DFT results

Ga₂Pt₂Sc (P2₁/m) by r²SCAN -> reflection dip wavelength λ_dip 610 nm, reflectance at the local minimum of the reflection spectrum 45 %
Co₂NbTi₅Zr₂ (P4/mbm) by r²SCAN -> net magnetic moment μ 0.0 μB per atom
Ge₂O₆Si (Ibam) by r2SCAN+SOC -> valence-band spin-splitting energy 0.00 meV, valence-band spin-splitting coefficient α 0.00 eV Å, spin splitting of the conduction band 0.00 meV, spin-splitting coefficient αCB 0.00 eV Å
Ga₂O₃ (gallium oxide) (Cmc2₁) by r²SCAN -> ΔE_hull 98 meV/atom, E_coh 4.83 eV atom⁻¹, crystal density 4.35 g/cm³ [experiment: Ga2O3 (alpha, R-3c): density 6.44 g/cm³; Ga2O3 (β, monoclinic, C2/m): cohesive energy 4.9031 eV per atom (0 K)]
GaNi₅Si (P4/mmm) by r²SCAN -> B0 197 GPa
AlNi₂Ti₂ (P4₂/mnm) by r²SCAN -> average Bader volume of Ti 10.1 Å3, average Bader volume of Ni 17.6 Å3, average Bader volume of Al 13.4 Å3
MgO₆Pd₂Pt (Cmmm) by r²SCAN -> E_form -1.1 eV atom⁻¹
Fe₁₅O₁₆ (P1) by r2SCAN+U -> shear modulus G 53.8 GPa, modulus of elasticity 144 GPa, Poisson ratio 0.34, crystal density 5.50 g/cm³, inverse volume compressibility 151 GPa, A^U 0.16
Br₆HgPu₂ (C2/m) by r2SCAN+rVV10 -> ΔE to next VB (same spin) 0.04 eV
ZrTi5Ni6 (Cmmm) by r²SCAN -> Zr 4d partial density of states at the Fermi level per eV per Zr atom 0.85, Ti 3d partial density of states at the Fermi level per eV per Ti atom 0.74, Ni 3d partial density of states at the Fermi level per eV per Ni atom 0.43
IrScTi (Pnma) by r²SCAN -> worst-axis ρ0λ 24.0 ×10⁻¹⁶ Ω m²
ScZrGe (P-62m) by r²SCAN -> net magnetic moment μ 0.0 μB per atom
Bi₂CaCs₂Zn (Ibam) by r2SCAN+rVV10 -> E_form -0.6 eV atom⁻¹
Sb7O5F11 (C2) by r²SCAN -> E_form -2.1 eV atom⁻¹
La2RhAl3 (R-3m) by r²SCAN -> ε″ (interband, 3 eV) 14, ε″ (interband, 5 eV) 7.7
CaCu₈P₄ (I4/m) by r²SCAN -> ε″ (interband, 3 eV) 14, ε″ (interband, 5 eV) 6.9
ordered Ba₀.₂₅Sr₀.₇₅Cu₂B₂O₆ (P222) by r²SCAN -> ΔE_hull 36 meV/atom, E_coh 5.65 eV atom⁻¹, crystal density 4.12 g/cm³
Au₆HfZn₅ (P2/m) by r²SCAN -> Hf 5d partial density of states at the Fermi level per eV per Hf atom 0.87, Au 5d partial density of states at the Fermi level per eV per Au atom 0.065, Zn 3d partial density of states at the Fermi level per eV per Zn atom 0.005
CaGeNi (P2₁/c) by r²SCAN -> ε″ (interband, 0.5 eV) 29, ε″ (interband, 0.75 eV) 38, ε″ (interband, 1 eV) 40, ε″ (interband, 1.25 eV) 29, ε″ (interband, 1.5 eV) 21, ε″ (interband, 2 eV) 16
Bi₂O₆Zn (P-31m) by r2SCAN shifted to the HSE06 gap -> RI (long-wavelength limit) 2.40, optical permittivity ε_opt 5.77, refractive index n (λ = 589 nm) 2.46, zero-frequency electronic birefringence Δn(0) 0.042, birefringence value (Δn) at λ = 589 nm 0.355, threshold energy for direct absorption of 1 per micrometer 1.18 eV
TmMn6Ge6 (P6/mmm) by r²SCAN (remark: 4f moments left out) -> d ln μ/d ln V of the magnetic moment μ 1.00, inverse volume compressibility 135 GPa
La5Al2As (I4/mcm) by r²SCAN -> net magnetic moment μ 0.0 μB per atom
AgF₆RbTi (P312) by r2SCAN shifted to the HSE06 gap -> RI (long-wavelength limit) 1.49, optical permittivity ε_opt 2.21, refractive index n (λ = 589 nm) 1.50, zero-frequency electronic birefringence Δn(0) 0.030, birefringence value (Δn) at λ = 589 nm 0.036, Abbe coefficient 44
La2AlGe3 (Imm2) by r²SCAN -> La 5d partial density of states at the Fermi level per eV per La atom 0.50, La 4f partial density of states at the Fermi level per eV per La atom 0.12, Al 3p partial density of states at the Fermi level per eV per Al atom 0.16, Ge 4s partial density of states at the Fermi level per eV per Ge atom 0.088, Ge 4p partial density of states at the Fermi level per eV per Ge atom 0.19
BCrFe (Ima2) by r²SCAN -> CIELAB lightness 80, color coordinate a* 0.00, CIELAB b* (+ yellow, − blue) 4, chroma in the CIE L*a*b* colour space 4
Bi₂Rb₃Te₆U (C2/m) by r2SCAN+rVV10 -> net magnetic moment μ 0.0 μB per atom
AlFe₂Mn (P4mm) by r²SCAN -> DOS(EF) 0.67 per eV per atom
CaSb₃Zn₃ (P6₃/m) by r2SCAN+rVV10 -> ε″ (interband, 3 eV) 15, ε″ (interband, 5 eV) 6.9
VW (P4/nmm) by r²SCAN -> principal EFG component Vzz at the V site 0.10 ×10²¹ V/m², asymmetry parameter of the electric field gradient at V 0.00, magnitude of the V quadrupole coupling constant 0.130 MHz, highest V NQR frequency 0.028 MHz, principal EFG component Vzz at the W site -1.61 ×10²¹ V/m², asymmetry parameter of the electric field gradient at W 0.00
InMg₇ (I4/mmm) by r²SCAN -> average Bader volume of Mg 17.7 Å3, average Bader volume of In 56.0 Å3
Fe2CuAl (F-43m) by r²SCAN -> reflection dip wavelength λ_dip 660 nm, reflectance at the local minimum of the reflection spectrum 47 %
RbCuRuCl6 (C2) by r2SCAN+rVV10 -> net magnetization 0.096 T